Computed values

With DFT-PBEsol, we obtain for neutral antisite lead on the tellurium sublattice (next to 6 Pb) in Pb$_4$SnZnTe$_6$ (P1) (36 atoms per supercell) an average outward movement of the atoms coordinating the defect site of -0.029 angstrom and a largest atomic shift in the host crystal of 0.102 angstrom.

Calculations on a (110) slab of CsTiSeS$_2$ (P$\bar{1}$) (3.4 Å thick layer) with DFT (LDA) yield an EA of 3.34 eV.

With DFT-PBEsol, we obtain for a neutral gold monovacancy (11-fold site) in Au$_4$AgCu$_2$ (Pbam) (28-atom supercell, referenced to the pure elements) a defect formation enthalpy ΔH$_f$ of 1.21 eV.

With DFT-r2SCAN, we obtain for In substituting for Ga in RhCoZnGa (F-43m) (1 in 8) a substitution energy of 0.98 eV.

Calculations on a neutral cobalt monovacancy (site 3 of 3) in Co$_3$NiGe$_8$ (C2) (36-atom supercell, referenced to the pure elements) with r²SCAN+rVV10 yield a defect formation enthalpy ΔH$_f$ of 1.20 eV.

Calculations on the (11-20) surface of Ti2Ru3Sb2 (R3m) (4.4 Å film) with DFT-HSE06 yield an IP of 4.45 eV.

With HISS+SOC, we obtain for a (010) slab of Ga$_3$AlN$_2$As$_2$ (Cm) (5.3 Å thick layer) (remark: doubtful: this k-mesh is coarse for a metal) an EA of 3.90 eV.

Calculations on a (001) slab of vanadium tetraphosphide (C2/m) (19.5 Å thick layer) with r²SCAN+rVV10 (remark: doubtful: it includes the strain energy of another functional's geometry) yield a specific surface energy of 1.66 J m-2.

With AM05, we obtain for the (010) surface of Mg2GaGe (P21/m) (7.9 Å film) a work function of 3.85 eV.

With DFT-PBEsol, we obtain for monoclinic lithium zirconate a heat of formation of -2.83 eV atom⁻¹. Measurements on Li2ZrO3 (C2/c) find a formation enthalpy of -1762.3 kJ/mol, or -3.0442 eV/atom (298 K).

With DFT-HSE06, we obtain for a neutral palladium monovacancy in CsPdTe (C2/m) (36 atoms per supercell) a density of electronic states g(E) within roughly 0.4 eV on either side of the Fermi level of 0.260 states/eV per atom.

Calculations on Nb$_4$Mo$_3$Ir (Pmmm) with PET-OMAD-S (machine-learned potential) yield a volume per atom of 16.2 Å³/atom.

Calculations on nitrogen replacing oxygen (site 1 of 4) in Ba$_2$Ta$_5$O$_9$ (P4/mmm) (1/18 substitution) with TM (remark: doubtful: it includes the strain energy of another functional's geometry) yield a substitution energy of 1.65 eV.

Calculations on TaW$_4$Mo$_4$ (I4/mmm) with EAM (force field) yield a bulk modulus K of 273 GPa.

With DFT-PBEsol, we obtain for neutral antisite tellurium on the germanium sublattice (site 5 of 6) in Ge$_6$STe$_5$ (P1) (24 atoms per supercell) an average outward movement of the atoms coordinating the defect site of 0.551 angstrom and a largest atomic shift in the host crystal of 0.562 angstrom.

Calculations on neutral antisite germanium on the strontium sublattice in melilite-type Sr$_2$MnGe$_2$O$_7$ (48 atoms per supercell) with DFT-PBEsol yield a total magnetic moment per cell of 20 μB and a highest spin magnetic moment among all atomic sites of 4.033 μB.

With r²SCAN+SOC, we obtain for a (100) slab of Zr$_2$TiN (Immm) (4.9 Å thick layer) a density of electronic states g(E) within roughly 0.2 eV on either side of the Fermi level of 0.762 states/eV per atom.

Calculations on V$_4$AlSe$_8$ (F$\bar{4}$3m) with DFT-r2SCAN yield an a-axis length of 10.20 angstrom.

Calculations on ordered Ta$_{0.75}$Nb$_{0.25}$S$_2$ (R3m) with rev-vdW-DF2 (remark: doubtful: the cells may differ in a second way, such as a distortion that only some of them made, so their differences needn't come from the stated change) yield a density of electronic states g(E) within roughly 0.4 eV on either side of the Fermi level of 0.653 states/eV per atom and an energy of mixing ΔE$_{mix}$ (reference states: TaS$_2$ and NbS$_2$, both in space group R3m) of -2.004 meV per atom.

Calculations on a (001) slab of nickel metasilicate (C2/c) (9.7 Å thick layer) with r²SCAN+rVV10 yield a highest spin magnetic moment among all atomic sites of 1.698 μB.

With DFT-r2SCAN, we obtain for a neutral Ti vacancy (VTi) in MoTiBa₂O₆ (Fm3̄m) (simulation box of 40 atoms) an average outward movement of the atoms coordinating the defect site of 0.176 angstrom and a largest atomic shift in the host crystal of 0.176 angstrom.

Calculations on tin replacing bismuth (3-fold site) in CaBi$_2$TiO$_6$ (R3) (1/6 substitution) with DFT-PBEsol yield a total magnetic moment per cell of 1 μB and a highest spin magnetic moment among all atomic sites of 0.307 μB.

Calculations on a neutral scandium monovacancy in Sc$_3$IrO$_6$ (R$\bar{3}$) (40-atom supercell, referenced to the pure elements) with SevenNet-l3i5 (machine-learned potential) yield a defect formation enthalpy ΔH$_f$ of 6.79 eV.

Calculations on a neutral He interstitial in YbB2 (P6/mmm) (54-atom cell, B-rich) with OFR2 (remark: doubtful: it includes the strain energy of another functional's geometry) yield a defect formation enthalpy ΔH$_f$ of 2.10 eV.